DFT results

Crystal  System  Method  Remark  Result
the gas-phase dissociative ionization e⁻ + Ti(OMe)3 → Ti(OMe)2⁺ + OCH3 + 2 e⁻  -  ωB97M-V//ωB97X-D3(BJ)  not checked against measurements  thermochemical onset at 0 K 10.89 eV
dissociative electron attachment to gas-phase CH$_3$F yielding F⁻ and CH$_3$  -  CCSD(T)//ωB97X-D3(BJ)  not checked against measurements  thermochemical onset at 0 K 1.33 eV
amorphous Ga-Zn oxide (Ga:Zn = 1:1)  Ga atom (neighbours O at 1.83, 1.84, 1.85 and 1.87 Å; nearest metal Ga at 3.06 Å; 4.98 Å from the defect) at an O vacancy holding one H (charge 0; as H on metal; the missing O was bonded to 2 Ga and 1 Zn; nearest metals Zn at 1.8 Å, Ga at 1.9 Å, Ga at 2.1 Å, Zn at 3.4 Å and Ga at 3.5 Å)  HSE06 on r2SCAN geometries  not checked against measurements; a learned potential made the glass; this method's Ga and In couplings were 30 to 70% too small in two measured radicals; the isotropic part lacks core polarization; this form is never the stable one in HSE06  ⁶⁹Ga isotropic hyperfine coupling constant 59.2 MHz; principal hyperfine parameter A$_{ii}$(⁶⁹Ga), smallest by absolute value 56.7 MHz; intermediate-magnitude principal component of the gallium-69 hyperfine interaction 57.1 MHz; gallium-69 principal hyperfine parameter A of largest magnitude 63.8 MHz
SiClF* dissociation to SiF* + Cl* on Si-terminated IrSi(011) (cell axes ordered b < a < c)  -  harmonic transition-state theory on optB88-vdW//rev-vdW-DF2  the same calculation in rev-vdW-DF2 missed its lab check on barriers  lg(k$_{fwd}$/s⁻¹) at 200 °C 8.1; lg(k$_{fwd}$/s⁻¹) at 300 °C 8.9; lg(k$_{fwd}$/s⁻¹) at 400 °C 9.5; log10 of the reverse rate constant in s⁻¹ at 300 °C, per site at unit coverages 9.4
non-crystalline In–Ga–Zn oxide with [In]:[Ga]:[Zn] = 2:1:2  In atom (neighbours O at 2.07, 2.19, 2.26 and 2.61 Å; nearest metal Zn at 2.89 Å; 2.74 Å from the defect) with the most spin in its sphere at an O vacancy holding one H (charge 0; as H on metal; the missing O was bonded to 1 In, 1 Ga and 1 Zn; nearest metals Ga at 1.8 Å, Zn at 1.9 Å, In at 2.7 Å, Zn at 3.0 Å and Zn at 3.3 Å)  LAK on r2SCAN geometries  a learned potential made the glass; it may ionize in a larger cell; this form is never the stable one in HSE06  N$_s$↑ − N$_s$↓ in the atom's PAW sphere 0.221 electrons; p-projected spin density integrated over the atomic PAW sphere 0.087 electrons; d-projected spin population within the atomic PAW sphere -0.005 electrons
the reaction CH3CH2C(C)O* → CH3CHC(C)O* + H* on Ru(10-15)  -  harmonic transition-state theory on RPBE//rev-vdW-DF2  -  lg(k$_{fwd}$/s⁻¹) at 200 °C 9.5; lg(k$_{fwd}$/s⁻¹) at 300 °C 10.0; lg(k$_{fwd}$/s⁻¹) at 400 °C 10.4; log10 of the reverse rate constant in s⁻¹ at 300 °C, per site at unit coverages 5.7
bare W(110) surface  C atom (in C8H10O2Ru; bonded to O and Ru, and to 3 W of the surface) of the adsorbed product of the step Ru(dmbd)(CO)3 → Ru(dmbd)(CO)2* + CO* (dmbd = 2,3-dimethylbutadiene), coverage 0.88 per nm²  RPBE ΔSCF on r2SCAN+rVV10 geometries  not checked against measurements; the product may have lower forms  C 1s core-level shift (work function of the adsorbate-free surface added) with respect to C bound to O and Ru in gaseous Ru(dmbd)(CO)$_3$ -3.42 eV
perovskite modification of SrSnO$_3$  (001) film at 0% biaxial strain, space group Pnma  GGA-PBEsol  not checked against measurements  wavenumber of the lowest-lying optic mode at the Brillouin-zone centre (20-atom cell, no LO–TO splitting) 94 cm-1; highest optical phonon frequency at q = 0 (20-atom cell, no non-analytical correction) 711 cm-1
reaction Pt(cyclo[CCHCHCHCH])(CH3)3* → Pt(CH3)3* + cyclo[CCHCHCHCH]* on Si-terminated PtSi(011) (axes b < a < c)  -  r2SCAN+rVV10//rev-vdW-DF2  this method puts whole depositions too far uphill  ΔE of reaction with adsorbates at infinite separation -0.53 eV
O-terminated TiN(111) with 1 ML O on the sites of the next N layer and H on 1/3 of the O atoms  trimethoxy(propyl)silane adsorbed, 0.93 nm² cell  transition-state theory on optB88-vdW//r2SCAN+rVV10  not checked against measurements; includes a surface proton's move  Arrhenius desorption activation energy of the intact molecule at 250 °C 1.34 eV; log10[k$_{des}$,mol (s⁻¹)] at 150 °C 3.4; log10[k$_{des}$,mol (s⁻¹)] at 250 °C 6.4; log10[k$_{des}$,mol (s⁻¹)] at 350 °C 8.5; log10[k$_{des}$,mol (s⁻¹)] at 450 °C 10.0
reaction MoSCl(g) + e⁻ → MoCl⁺(g) + S⁻(g) + e⁻  -  r2SCAN-D4//ωB97X-D3(BJ)  not checked against measurements  thermochemical onset at 0 K 10.70 eV
methylated amorphous SiO$_2$ with 2.8 Si-CH$_3$/nm² and 1.4 OH/nm² (model of SiOCH)  bis(ethylcyclopentadienyl)ruthenium adsorbed on a full inhibitor layer of (diethylamino)trimethylsilane (bound by SiMe3(NEt2) + H* → SiC3H9* + C4H11N; 0.7 per nm²), 1.45 nm² cell  transition-state theory on ωB97M-V//r2SCAN+rVV10  not checked against measurements; one patch of a glass that a learned potential made; the slab may have a lower form; with estimated vibrations  Arrhenius desorption activation energy of the intact molecule at 250 °C 0.76 eV; log10[k$_{des}$,mol (s⁻¹)] at 150 °C 9.2; log10[k$_{des}$,mol (s⁻¹)] at 250 °C 10.9; log10[k$_{des}$,mol (s⁻¹)] at 350 °C 12.1
isolated system of one neutral helium atom and one neutral strontium atom  lowest electronic state found, spin-unrestricted  scalar-relativistic MP2  unlike r2SCAN's  N↑ − N↓ at 0.5 Å separation 0.00
formation of the CO⁺/SnF$_4$⁻ ion pair in electron collisions with free SnF$_4$(CO) molecules  -  r2SCAN-D4//ωB97X-D3(BJ)  not checked against measurements  thermochemical onset at 0 K 11.57 eV
a bilayer of GaSe-type In2SSe (S-In-In-Se from the bottom) on InSe midway between AbbA BccB and AbbA CaaC stacking  sites lettered from the bottom, anions in capitals, strained to a common lattice  optB86b-vdW  not checked against measurements  electrostatic potential step Δφ across the slab (vacuum above minus below) 178.7 mV
hydroxylated monoclinic ZrO2(-111), with 4.5 bridging OH per nm²  reaction Ru(tmm)(CO)3 → Ru(tmm)(CO)2* + CO (Ru(tmm)(CO)3 = tricarbonyl(trimethylenemethane)ruthenium) at a full inhibitor layer of trimethoxy(propyl)silane (bound by Si(nPr)(OMe)3 + H* → SiC5H13O2* + CH4O; 2.3 per nm²), less one molecule per cell,, 1.33 nm² cell, gas at 10 Pa  transition-state theory on rev-vdW-DF2//r2SCAN+rVV10  not checked against measurements; with estimated vibrations  Arrhenius activation energy of the reaction from the adsorbed state at 250 °C 1.93 eV; base-10 logarithm of the unimolecular rate constant from the adsorbed state in s⁻¹ at 250 °C -5.5; log10 of the reactive sticking probability at 250 °C -14.7